Calculated properties

compound, space group, theory, result, lab value
trigonal magnesium mercury selenide (Mg2HgSe3), P3m1, r2SCAN, ρ_calc 4.92 g/cm3; E_hull (compound itself excluded from the hull) 16 meV per atom; cohesive energy (E_coh) 2.96 eV atom⁻¹, -
triclinic ordered Ga2Te1.75Se1.25, P1, r2SCAN+rVV10, ρ_calc 5.35 g/cm3, -
tetragonal hafnium tantalum carbide (HfTaC2), I41/amd, r2SCAN, ρ_calc 13.59 g/cm3; E_hull (compound itself excluded from the hull) 15 meV per atom; cohesive energy (E_coh) 8.30 eV atom⁻¹; N(EF) 0.26 per eV per atom, "Ta0.5Hf0.5C (alloy, rock salt, Fm-3m): density = 13.6 g/cm³ (X-ray diffraction)"
BaBi2, Cmcm, r2SCAN+rVV10, ρ_calc 8.37 g/cm3; E_hull (compound itself excluded from the hull) 31 meV per atom; cohesive energy (E_coh) 3.23 eV atom⁻¹; N(EF) 0.24 per eV per atom, -
Ti2CS MAX phase, -, r2SCAN, ρ_calc 4.66 g/cm3; E_hull (compound itself excluded from the hull) -56 meV per atom; cohesive energy (E_coh) 6.40 eV atom⁻¹; N(EF) 0.24 per eV per atom, "density = 4.6 g/cm³ (polycrystal, spark plasma sintered)"
monoclinic NbBi2YBa4O12, P2/m, r2SCAN, ρ_calc 7.04 g/cm3; E_hull (compound itself excluded from the hull) 11 meV per atom; cohesive energy (E_coh) 5.55 eV atom⁻¹, -
orthorhombic HgAsP, C2221, r2SCAN+rVV10, ρ_calc 7.15 g/cm3; E_hull (compound itself excluded from the hull) 27 meV per atom; cohesive energy (E_coh) 2.42 eV atom⁻¹, -
Sr4CrV3O12, Cmmm, r2SCAN+U, ρ_calc 5.45 g/cm3; E_hull (compound itself excluded from the hull) 23 meV per atom, -
hexagonal gallium oxide (GaO), P63/mmc, r2SCAN, ρ_calc 5.47 g/cm3; E_hull (compound itself excluded from the hull) 163 meV per atom; cohesive energy (E_coh) 4.45 eV atom⁻¹, -
cubic Ta2O3F3, Pm-3m, r2SCAN, ρ_calc 6.27 g/cm3; E_hull (compound itself excluded from the hull) 25 meV per atom; cohesive energy (E_coh) 6.61 eV atom⁻¹; N(EF) 0.26 per eV per atom, -
Ag2Cr3Hf4Si3O24, C2, r2SCAN, ρ_calc 4.64 g/cm3; E_hull (compound itself excluded from the hull) 59 meV per atom; cohesive energy (E_coh) 6.03 eV atom⁻¹, -
orthorhombic barium strontium zinc oxide (BaSrZn2O4), Amm2, r2SCAN, ρ_calc 5.95 g/cm3; E_hull (compound itself excluded from the hull) 15 meV per atom; cohesive energy (E_coh) 4.54 eV atom⁻¹, -
monoclinic Ag2SiTe3, Cc, r2SCAN, ρ_calc 5.71 g/cm3; E_hull (compound itself excluded from the hull) 11 meV per atom; cohesive energy (E_coh) 2.97 eV atom⁻¹, -
zincblende AlAs, F-43m, r2SCAN, ρ_calc 3.70 g/cm3; E_hull (compound itself excluded from the hull) -626 meV per atom; cohesive energy (E_coh) 3.86 eV atom⁻¹, "density = 3.76 g/cm³ (zincblende, calculated from lattice parameter), cohesive energy = 3.78 eV per atom (bulk 3D crystal)"
tetragonal Be2GeS4, I-42m, r2SCAN+rVV10, ρ_calc 2.99 g/cm3; E_hull (compound itself excluded from the hull) 28 meV per atom; cohesive energy (E_coh) 4.30 eV atom⁻¹, -
orthorhombic CoAsO4, Cmmm, r2SCAN, ρ_calc 6.17 g/cm3; cohesive energy (E_coh) 4.42 eV atom⁻¹, -
rhombohedral yttrium gallium selenide (YGaSe3), R3m, r2SCAN+rVV10, ρ_calc 4.99 g/cm3; E_hull (compound itself excluded from the hull) 62 meV per atom; cohesive energy (E_coh) 4.48 eV atom⁻¹, -
tetragonal gallium tin bromide (GaSn2Br5), I4/mcm, r2SCAN+rVV10, ρ_calc 4.99 g/cm3; E_hull (compound itself excluded from the hull) 45 meV per atom; cohesive energy (E_coh) 2.91 eV atom⁻¹, -
orthorhombic ZnCdSbAs, P212121, r2SCAN, ρ_calc 6.44 g/cm3; E_hull (compound itself excluded from the hull) 45 meV per atom; cohesive energy (E_coh) 2.11 eV atom⁻¹, -
monoclinic VO2F, C2/m, r2SCAN+U+rVV10, ρ_calc 3.45 g/cm3; E_hull (compound itself excluded from the hull) 11 meV per atom, -
Laves phase Ir3Mg2Si, -, r2SCAN, ρ_calc 11.78 g/cm3; E_hull (compound itself excluded from the hull) 48 meV per atom; cohesive energy (E_coh) 5.47 eV atom⁻¹; N(EF) 0.61 per eV per atom, -
CaLaBeAl3Si4, P3m1, r2SCAN, ρ_calc 3.04 g/cm3; E_hull (compound itself excluded from the hull) 87 meV per atom; cohesive energy (E_coh) 4.25 eV atom⁻¹; N(EF) 0.18 per eV per atom, -
trigonal rhenium hydride (Re3H), P-31m, r2SCAN, ρ_calc 20.27 g/cm3; E_hull (compound itself excluded from the hull) 3 meV per atom; cohesive energy (E_coh) 6.24 eV atom⁻¹; N(EF) 0.39 per eV per atom, -
hexagonal Sr-Hg-Cd compound SrHg4Cd, P-6, r2SCAN, ρ_calc 10.51 g/cm3; E_hull (compound itself excluded from the hull) 36 meV per atom; cohesive energy (E_coh) 1.08 eV atom⁻¹; N(EF) 0.35 per eV per atom, -
Ti3C2N, Immm, r2SCAN, ρ_calc 5.08 g/cm3; E_hull (compound itself excluded from the hull) -5 meV per atom; cohesive energy (E_coh) 7.02 eV atom⁻¹; N(EF) 0.25 per eV per atom, -
AcCdGa3, I-4m2, r2SCAN, ρ_calc 8.06 g/cm3; E_hull (compound itself excluded from the hull) 23 meV per atom; cohesive energy (E_coh) 3.13 eV atom⁻¹; N(EF) 0.19 per eV per atom, -
L12 Ni3Ti, Pm-3m, r2SCAN, ρ_calc 8.16 g/cm3; E_hull (compound itself excluded from the hull) 17 meV per atom; cohesive energy (E_coh) 5.11 eV atom⁻¹; N(EF) 0.18 per eV per atom, -
hexagonal nickel aluminum telluride (Ni3AlTe2), P63/mmc, r2SCAN+rVV10, ρ_calc 7.03 g/cm3; E_hull (compound itself excluded from the hull) 21 meV per atom; cohesive energy (E_coh) 4.28 eV atom⁻¹; N(EF) 0.62 per eV per atom, -
hexagonal yttrium telluride (YTe), P63/mmc, r2SCAN+rVV10, ρ_calc 6.13 g/cm3; E_hull (compound itself excluded from the hull) 19 meV per atom; cohesive energy (E_coh) 4.98 eV atom⁻¹; N(EF) 0.63 per eV per atom, -
monoclinic Ti2Zr2LaBa3N8, Pm, r2SCAN+rVV10, ρ_calc 5.96 g/cm3; E_hull (compound itself excluded from the hull) 38 meV per atom; cohesive energy (E_coh) 6.06 eV atom⁻¹; N(EF) 0.21 per eV per atom, -
triclinic cesium nickel oxide (Cs3NiO3), P-1, r2SCAN+U, ρ_calc 4.84 g/cm3; E_hull (compound itself excluded from the hull) -17 meV per atom, -
monoclinic molybdenum carbide (Mo4C3), C2/m, LDA, ρ_calc 9.25 g/cm3; E_hull (compound itself excluded from the hull) 132 meV per atom; N(EF) 0.36 per eV per atom, -